Calculated properties

According to r2SCAN with HSE06 band edges, an As interstitial defect in ordered Ge₀.₂₅Si₀.₇₅ (P4̄m2, No. 115) (alloy with ordered site occupancies, growth conditions best suited to forming the defect, μ_As − μ_As(elemental) = -0.24 eV) (remark: a lower state may be missing; not checked against measurements) has an energy of formation for net charge +1 with the electron chemical potential at the VBM of 3.62 eV, an energy of formation for net charge 0 with the electron chemical potential at the VBM of 4.07 eV, an energy of formation for net charge -1 with the electron chemical potential at the VBM of 4.67 eV and a midgap formation energy of 4.07 eV.

At the r2SCAN with HSE06 band edges level, In on Dy's site in Dy2O3 (Ia-3) (on the 8a site with 6 O neighbours at a mean 2.28 Å, in the growth that favours it most, with chemical potentials relative to the elements of -2.99 eV for In and -7.83 eV for Dy) (remark: the guest's 4f shell is frozen; not checked against measurements) shows an energy of formation for net charge 0 with the electron chemical potential at the VBM of 0.21 eV, an energy of formation for net charge -1 with the electron chemical potential at the VBM of 5.34 eV, an energy of formation for net charge -2 with the electron chemical potential at the VBM of 9.76 eV and a midgap formation energy of 0.21 eV.

According to r2SCAN with HSE06 band edges, a Ru interstitial defect in cubic cerium dioxide (best-case growth conditions for incorporation, μ_Ru = 0 eV with the elemental standard state as zero) (remark: a lower state may be missing; an unsure finite-size correction; not checked against measurements) has an energy of formation for net charge +4 with the electron chemical potential at the VBM of -6.38 eV.

At the r2SCAN with HSE06 band edges level, a W-on-Si substitution in 3C-silicon carbide (F4̄3m, No. 216) (best-case growth conditions for incorporation, μ_W = -0.34 eV and μ_Si = -0.59 eV with the elemental standard states as zero) (remark: not checked against measurements) shows an energy of formation for net charge +2 with the electron chemical potential at the VBM of 1.12 eV, an energy of formation for net charge +1 with the electron chemical potential at the VBM of 2.40 eV, an energy of formation for net charge 0 with the electron chemical potential at the VBM of 4.28 eV and a midgap formation energy of 3.35 eV.

According to r2SCAN with HSE06 band edges, a S-on-F substitution in rutile magnesium fluoride (best-case growth conditions for incorporation, μ_S = 0 eV and μ_F = -4.09 eV with the elemental standard states as zero) (remark: an unsure finite-size correction; not checked against measurements) has an energy of formation for net charge +4 with the electron chemical potential at the VBM of -5.61 eV, an energy of formation for net charge +3 with the electron chemical potential at the VBM of -4.83 eV and an energy of formation for net charge +2 with the electron chemical potential at the VBM of -2.42 eV.

According to r2SCAN with HSE06 band edges, interstitial Cr in MgAl2O4 spinel (Fd-3m) (in the growth that favours it most, with chemical potentials relative to the elements of 0 eV for Cr) (remark: a lower state may be missing; an unsure finite-size correction; not checked against measurements) has an energy of formation for net charge +4 with the electron chemical potential at the VBM of -7.43 eV, an energy of formation for net charge +3 with the electron chemical potential at the VBM of -6.95 eV and a midgap formation energy of 3.82 eV.

At the r2SCAN with HSE06 band edges level, a Ti interstitial defect in zirconium dioxide (ZrO₂) (Pca2₁, No. 29) (best-case growth conditions for incorporation, μ_Ti = -0.31 eV with the elemental standard state as zero) (remark: a lower state may be missing; not checked against measurements) shows an energy of formation for net charge +4 with the electron chemical potential at the VBM of -10.64 eV, an energy of formation for net charge +3 with the electron chemical potential at the VBM of -7.86 eV, an energy of formation for net charge +2 with the electron chemical potential at the VBM of -4.59 eV, an energy of formation for net charge +1 with the electron chemical potential at the VBM of -0.64 eV, an energy of formation for net charge 0 with the electron chemical potential at the VBM of 3.48 eV and a midgap formation energy of 0.36 eV.

According to HSE, an Ag-on-Ti substitution in rutile titania (P4₂/mnm, No. 136) (using elemental reference phases for the atomic chemical potentials) (remark: a hybrid suits this metal reservoir poorly; not checked against measurements) has an energy of formation for net charge -3 with the electron chemical potential at the VBM of 16.05 eV.

According to r2SCAN with HSE06 band edges, an As interstitial defect in anosovite-type tantalum(V) nitride (best-case growth conditions for incorporation, μ_As = 0 eV with the elemental standard state as zero) (remark: a lower state may be missing; not checked against measurements) has an energy of formation for net charge +3 with the electron chemical potential at the VBM of -2.05 eV, an energy of formation for net charge +2 with the electron chemical potential at the VBM of 0.00 eV, an energy of formation for net charge +1 with the electron chemical potential at the VBM of 1.29 eV, an energy of formation for net charge -1 with the electron chemical potential at the VBM of 5.42 eV, an energy of formation for net charge -3 with the electron chemical potential at the VBM of 10.57 eV and a midgap formation energy of 1.36 eV.

According to HSE, a P interstitial defect in polar orthorhombic hafnia (Pca2₁, No. 29) (using elemental reference phases for the atomic chemical potentials) (remark: a lower state may be missing; an unsure finite-size correction; not checked against measurements) has an energy of formation for net charge +5 with the electron chemical potential at the VBM of -9.49 eV.

At the r2SCAN+rVV10 with HSE06 band edges level, a Si interstitial defect in monoclinic arsenic selenide (best-case growth conditions for incorporation, μ_Si = -1.05 eV with the elemental standard state as zero) (remark: a lower state may be missing; an unsure finite-size correction; not checked against measurements) shows an energy of formation for net charge +4 with the electron chemical potential at the VBM of 0.88 eV.

At the r2SCAN with HSE06 band edges level, a Zr-on-B substitution in zinc-blende boron phosphide (best-case growth conditions for incorporation, μ_Zr = -2.99 eV and μ_B = -0.83 eV with the elemental standard states as zero) (remark: not converged with the cell's size; the defect may not keep this charge in a larger cell; not checked against measurements) shows an energy of formation for net charge +2 with the electron chemical potential at the VBM of 6.33 eV.